First-principles data

At the PBE+U level, In4Fe2O9 (#55) shows a volume of 13.7 Å^3/atom.
According to RPBE, PbZrO3 (lead zirconium oxide) (#99) has a theoretical lowest direct band-gap energy E_dir of 2.736 eV.
According to CHGNet 0.3.0 (machine-learned potential), a sheet of MoReS4 (-0.8% biaxial strain in its plane) has a strain energy of 1.466 meV/atom and an average in-plane stress σ2D (+ tensile, − compressive) of -0.985 N/m.
At the PET-OMat-S (machine-learned potential) level, Ni3In3Sn2 (Pm) shows a formation enthalpy of -0.04 eV per atom.
At the DFT (LDA) level, Fe3Pt (#221) (remark: doubtful) shows a mean density of states in a window of roughly ±0.2 eV centred on EF of 1.488 states/eV per atom and a mean Fermi speed of 3.687 10⁵ m/s.
At the DFT-PBE level, Y2O3 (yttrium(III) oxide) (#167) (-0.75% (0001) biaxial strain) (remark: doubtful) shows a directional harmonic mean hole mass ⟨1/mh*⟩⁻¹ of 1.990 m_0.
At the MACE-MPA-0 (machine-learned potential) level, HfSi6C7 (#160) (remark: without LO-TO splitting) shows a highest optical phonon frequency at Γ of 852 1/cm.
According to PBE+D3(BJ), ordered W0.75Mo0.25S2 (#25) (-2.4% (010) biaxial strain) has a strain energy of 20.20 meV/atom and a ⟨σ∥⟩ (tension positive) of -7.845 GPa.
According to HSE06@PBE, Al6N5As (#155) (at 4.5 gigapascals) has a theoretical lowest direct band-gap energy E_dir of 1.523 eV.
According to DFT-PBE, Rb2AgCrF6 (#225) (under uniaxial strain of -1% in the [110] direction) has a theoretical band-gap energy of 1.69 eV.
According to PET-MAD-S 1.6 (machine-learned potential), Zn6SeTe5 (Cm) has a volume of 27.5 Å^3/atom.
At the rev-vdW-DF2 level, Mg3GeO4 (Cm) (at 3 GPa) shows a volume of 10.6 Å^3/atom.